Calculations on Sr4Cd3Ga (Pmm2) with r2SCAN+SOC yield an E_f of -0.35 eV per atom.
With PET-OMAD-S (machine-learned potential), we obtain for Bi2YS4Cl (C2/m) an E_f of -1.05 eV per atom.
Calculations on CdAu2SiS4 (Pmn2_1) with SCAN (remark: doubtful: it includes the strain energy of another functional's geometry) yield an E_f of -0.43 eV per atom.
With PBEsol, we obtain for TiPt (R-3m) an E_f of -0.58 eV per atom.
Calculations on Pb2CoSbO6 (Fm-3m) with r2SCAN yield an E_f of -1.32 eV per atom.
Calculations on WScLaO6 (P312) with HSE06 yield an E_f of -3.11 eV per atom.
With PBEsol, we obtain for AlGa3N2As2 (Pm) an E_f of -0.33 eV per atom.
With RPA@r2SCAN, we obtain for Co2B3 (P6_3/mmc) an E_f of 0.01 eV per atom.
Calculations on Ti2S3Se (P3m1) with LDA (remark: doubtful: it includes the strain energy of another functional's geometry) yield an E_f of -1.25 eV per atom.
With TM, we obtain for CrSbBi (C2/m) (remark: doubtful: it includes the strain energy of another functional's geometry) an E_f of 0.12 eV per atom.
Calculations on GaRh3 (I4/mmm) with PBEsol yield an E_f of -0.34 eV per atom.
With PET-OMat-S (machine-learned potential), we obtain for Zr2AgNiCu2In2 (P-4m2) an E_f of -0.26 eV per atom.